Simulation summary

compound; symmetry; system; theory; mean distance from Si to 4 O neighbours (for the defect's Si) [Å]; mean distance from Al to 4 O neighbours (for the defect's Al) [Å]
indium gallium zinc oxide; P2/m, monoclinic; silicon-aluminum pair (Si_Ga–Al_Ga), row-ordered Ga/Zn, charge state +1, C1 symmetry (close to Cs); PBEsol at r2SCAN's lattice; 1.672; 1.803